Calculated properties

We ran r2SCAN on HSE06 geometries on Y on Ge's site in α-quartz GeO2 in P3121 (charge 0, spin 1/2, about C1 symmetry, nucleus: Y with 6 O at 2.04 to 3.05 Å, part of the defect, 2.48 Å from the atom with the most spin) (remark: a lower, rearranged state exists; the isotropic part lacks core polarization) and found that its isotropic hyperfine constant a of yttrium-89 is 5.38 MHz and its axial component b of the ⁸⁹Y hyperfine tensor (where A∥ = a + 2b) is 0.12 MHz. When an F atom (bonded to 2 Ga of the surface) of reacted NF3 (split into N2 (with N from the slab, on Ga) and 3 × F (on Ga)) on pristine GaN(10-10) (surface coverage 1.01 nm⁻²) is calculated with HSE06 ΔSCF on r2SCAN+rVV10 geometries (remark: not checked against measurements; other products may be lower), the F 1s binding energy minus that of F bonded to N in gaseous NF3 is -4.45 eV. When Zr(N(CH3)2)4 adsorbed on Al-terminated D023-ZrAl3(110) is calculated with rev-vdW-DF2 (remark: this method missed its lab check on binding energies), the harmonic-oscillator adsorption free energy at 10 Pa, 200 °C is -0.59 eV, the harmonic-oscillator adsorption free energy at 10 Pa, 300 °C is -0.20 eV and the harmonic-oscillator adsorption free energy at 10 Pa, 400 °C is 0.19 eV. When the zirconium–zirconium complex (Zr_Hf–Zr_Hf) in ferroelectric orthorhombic HfO2 (charge state -1, total spin 1/2, approximate point group C1) is calculated with PBEsol on HSE06 geometries (remark: the electron may be partly the host's own), the N↑ − N↓ summed over all Hf atoms is 0.15 electrons, the N↑ − N↓ summed over all O atoms is 0.32 electrons and the N↑ − N↓ summed over all Zr atoms is 0.53 electrons. We ran transition-state theory on RPBE//r2SCAN+rVV10 on the etch step (*O)SiF3 + HF(g) + NH3(g) → *OH + NH3(g) + SiF4(g) (HF breaking the last Si-O back bond, with NH3 as the proton's relay; once the site has reacted with 1 HF) on SiO2(0001) (α-quartz) with a surface hydroxyl density of 9.7 nm⁻² in the form of geminal silanols (periodic surface cell, 1.44 nm² in area) (remark: r2SCAN+rVV10 missed its lab check on barriers; a barrierless path may exist; a lower path may exist; this method's largest rise lies between other states) and found that its log10 of the first-order rate constant in s⁻¹ for barrier crossing from an intermediate at 25 °C is -6.5, its log10 of the first-order rate constant in s⁻¹ for barrier crossing from an intermediate at 250 °C is 2.3 and its log10 of the first-order rate constant in s⁻¹ for barrier crossing from an intermediate at 600 °C is 7.1. We ran DFT (r2SCAN) on an H atom (neighbours In at 1.82 Å (which has 5 O), In at 2.44 Å (5 O); nearest O at 2.49 and 2.55 Å) at an O vacancy holding one H (charge -1; as H on metal; the missing O was bonded to 3 In and 1 Ga; nearest metals In at 1.6 Å, Ga at 1.7 Å, In at 2.4 Å, In at 2.4 Å and Ga at 3.6 Å) in amorphous In-Ga mixed oxide with a molar In-to-Ga ratio of 1:1 (remark: such values missed their lab check, which had only other elements; a learned potential made the glass; metals trap two of the electrons, and in HSE06 such forms are almost never as stable as charge +1) and found that its ²H quadrupole coupling C_Q (eQV_zz/h) is 0.045 MHz and its EFG asymmetry parameter η is 0.18. When Ti(0001) with subsurface interstitial F (energetically most favourable site up to 2.15 Å into the slab, at 1.9 F atoms per square nanometre) is calculated with rev-vdW-DF2 (remark: magnetic, but relaxed without spin), the z(F) − z(top atoms of clean surface) is -0.95 angstrom, the d_min(F–Ti) is 2.14 angstrom and the net charge on fluorine (Bader partitioning) is -0.93 e. When a Ga atom (bonded to 5 O at 1.84 to 2.35 Å) in amorphous In-Ga-Zn oxide (In:Ga:Zn = 3:2:1) (defect-free, quenched sample 4) is calculated with LAK on r2SCAN geometries (remark: such values missed their lab check; a learned potential made the glass), the C_Q(⁷¹Ga) is 23.4 MHz.